Calculated properties

When the etch step (*O)2Si(OH)2 + HF(g) → (*O)SiF(OH)2 + *OH (HF breaking the Si-O back bond; once the site has reacted with 1 H2O) on amorphous SiO2 surface bearing 4.1 OH per square nanometer (surface Si with pre-reaction bonds to O of 1.61, 1.63, 1.63 and 1.63 Å, of which the 1.63 Å one breaks, lateral cell area 1.45 nm²) is calculated with transition-state theory on HSE06-D3(BJ)//r²SCAN+rVV10 (remark: r2SCAN+rVV10 missed its lab check on barriers; one patch of a glass that a learned potential made; one site of one small amorphous model; the surface is metastable, as it has a lower form), the log10 of the rate of crossing the barrier in s⁻¹ (from the gas at 1 Torr, per free site, 25 °C) is -11.5, the log10 of the rate of crossing the barrier in s⁻¹ (from the gas at 1 Torr, per free site, 250 °C) is -5.7, the log10 of the rate of crossing the barrier in s⁻¹ (from the gas at 1 Torr, per free site, 600 °C) is -2.6, the log10 of the rate constant of crossing the barrier in s⁻¹ (from the adsorbed state, 25 °C) is -10.3, the log10 of the rate constant of crossing the barrier in s⁻¹ (from the adsorbed state, 250 °C) is -0.8 and the log10 of the rate constant of crossing the barrier in s⁻¹ (from the adsorbed state, 600 °C) is 4.2. We ran transition-state theory on HSE06-D3(BJ)//r²SCAN+rVV10 on the reaction AsH3(g) → AsH2* + H* (dissociative adsorption) at the two atoms of one dimer (bare Ge and bare Ge) on otherwise bare Si(001)-2×1 surface with a full top layer of Ge atoms (A = 2.36 nm² per surface cell) (remark: r2SCAN+rVV10 missed its lab check on barriers) and found that its log10 of the rate of crossing the barrier in s⁻¹ (from the gas at 1 Torr, per free site, 400 °C) is 3.5, its log10 of the rate of crossing the barrier in s⁻¹ (from the gas at 1 Torr, per free site, 600 °C) is 3.3, its log10 of the rate of crossing the barrier in s⁻¹ (from the gas at 1 Torr, per free site, 800 °C) is 3.2, its log10 of the rate of crossing the barrier in s⁻¹ (from the gas at 1 Torr, per free site, 1000 °C) is 3.2, its log10 of the rate constant of crossing the barrier in s⁻¹ (from the adsorbed state, 400 °C) is 6.6 and its log10 of the rate constant of crossing the barrier in s⁻¹ (from the adsorbed state, 600 °C) is 8.0. We ran transition-state theory on r²SCAN+rVV10 on the reaction H(g) + Cl* → HCl(g) (abstraction by a radical) at a surface Si atom on Cl-terminated Si(111) (A = 1.15 nm² per surface cell) (remark: this method missed its lab check on barriers) and found that its log10 of the rate of crossing the barrier in s⁻¹ (from the gas at 1 Torr, per free site, 400 °C) is 4.7, its log10 of the rate of crossing the barrier in s⁻¹ (from the gas at 1 Torr, per free site, 600 °C) is 5.1, its log10 of the rate of crossing the barrier in s⁻¹ (from the gas at 1 Torr, per free site, 800 °C) is 5.3 and its log10 of the rate of crossing the barrier in s⁻¹ (from the gas at 1 Torr, per free site, 1000 °C) is 5.5. We ran transition-state theory on HSE06-D3(BJ)//r²SCAN+rVV10 with a CCSD(T) cluster correction on the etch step (*N)3Si(NH2) + H2O(g) → (*N)3Si(OH) + NH3(g) (H2O replacing NH2) on β-Si3N4(10-10) with a mixed termination of 4.5 NH2 nm⁻² and 4.5 NH nm⁻² (simulation cell of 1.32 nm²) (remark: r2SCAN+rVV10 missed its lab check on barriers) and found that its log10 of the rate of crossing the barrier in s⁻¹ (from the gas at 1 Torr, per free site, 25 °C) is -13.6, its log10 of the rate of crossing the barrier in s⁻¹ (from the gas at 1 Torr, per free site, 250 °C) is -7.0, its log10 of the rate of crossing the barrier in s⁻¹ (from the gas at 1 Torr, per free site, 600 °C) is -3.4, its log10 of the rate constant of crossing the barrier in s⁻¹ (from the adsorbed state, 25 °C) is -11.6, its log10 of the rate constant of crossing the barrier in s⁻¹ (from the adsorbed state, 250 °C) is -1.6 and its log10 of the rate constant of crossing the barrier in s⁻¹ (from the adsorbed state, 600 °C) is 3.7. When the reaction PH3(g) + CH3* → PH2* + CH4(g) (exchange with a surface group; the molecule's H atom bonds to the surface group's C atom, and the rest of the molecule stays on the surface) at a surface Ga atom on otherwise clean (110)-oriented GaAs surface (H on an adjacent As, 1.35 nm² surface cell) is calculated with transition-state theory on rev-vdW-DF2//r²SCAN+rVV10 (remark: not checked against measurements), the log10 of the rate of crossing the barrier in s⁻¹ (from the gas at 1 Torr, per free site, 400 °C) is -1.7, the log10 of the rate of crossing the barrier in s⁻¹ (from the gas at 1 Torr, per free site, 550 °C) is -1.0, the log10 of the rate of crossing the barrier in s⁻¹ (from the gas at 1 Torr, per free site, 700 °C) is -0.5, the log10 of the rate constant of crossing the barrier in s⁻¹ (from the adsorbed state, 400 °C) is 3.8, the log10 of the rate constant of crossing the barrier in s⁻¹ (from the adsorbed state, 550 °C) is 5.2 and the log10 of the rate constant of crossing the barrier in s⁻¹ (from the adsorbed state, 700 °C) is 6.3. When the reaction N2(g) → N2* (addition to dangling bonds; one N atom bonds to each site) at an atom of a step's edge and the lower terrace's nearest (bare Si and bare C) on otherwise H-covered 4H-SiC(000-1) with bilayer steps (2.62 nm² cell) is calculated with transition-state theory on RPBE//r²SCAN+rVV10 (remark: r2SCAN+rVV10 missed its lab check on barriers; a barrierless path may exist), the log10 of the rate of crossing the barrier in s⁻¹ (from the gas at 1 Torr, per free site, 1100 °C) is 3.3, the log10 of the rate of crossing the barrier in s⁻¹ (from the gas at 1 Torr, per free site, 1350 °C) is 3.5 and the log10 of the rate of crossing the barrier in s⁻¹ (from the gas at 1 Torr, per free site, 1600 °C) is 3.7. We ran transition-state theory on HSE06-D3(BJ)//r²SCAN+rVV10 on the reaction PH3(g) → PH2* + H* (dissociative adsorption) at the two atoms of one dimer (bare Si and bare Si) on clean Si(001)-(2×1) with a subsurface Sn atom under the reaction site (A = 2.36 nm² per surface cell) (remark: r2SCAN+rVV10 missed its lab check on barriers) and found that its log10 of the rate of crossing the barrier in s⁻¹ (from the gas at 1 Torr, per free site, 1000 °C) is 4.5. We ran transition-state theory on rev-vdW-DF2//r²SCAN+rVV10 on the reaction SiCl4(g) + H* → SiCl3* + HCl(g) (exchange with a surface group; the two bonds swap partners) at a surface Ge atom on H-terminated Ge(111) (A = 1.25 nm² per surface cell) (remark: not checked against measurements) and found that its log10 of the rate of crossing the barrier in s⁻¹ (from the gas at 1 Torr, per free site, 300 °C) is -13.4, its log10 of the rate of crossing the barrier in s⁻¹ (from the gas at 1 Torr, per free site, 400 °C) is -11.0, its log10 of the rate of crossing the barrier in s⁻¹ (from the gas at 1 Torr, per free site, 500 °C) is -9.2, its log10 of the rate constant of crossing the barrier in s⁻¹ (from the adsorbed state, 300 °C) is -4.2, its log10 of the rate constant of crossing the barrier in s⁻¹ (from the adsorbed state, 400 °C) is -1.6 and its log10 of the rate constant of crossing the barrier in s⁻¹ (from the adsorbed state, 500 °C) is 0.3. We ran transition-state theory on RPBE//r²SCAN+rVV10 on the ligand transfer F* + BCl3 → Cl* + BFCl2, which hands Cl to a top Hf atom (originally bonded to 6 F) on amorphous HfF4 (1.39 nm² cell) (remark: r2SCAN+rVV10 missed its lab check on barriers; a lower path may exist; much of the barrier may be the way back from a partly reacted state; one site of one small amorphous model; this method's largest rise lies between other states) and found that its log10 of the rate of crossing the barrier in s⁻¹ (from the gas at 1 Torr, per free site, 150 °C) is -7.8, its log10 of the rate of crossing the barrier in s⁻¹ (from the gas at 1 Torr, per free site, 250 °C) is -6.2 and its log10 of the rate of crossing the barrier in s⁻¹ (from the gas at 1 Torr, per free site, 350 °C) is -5.0.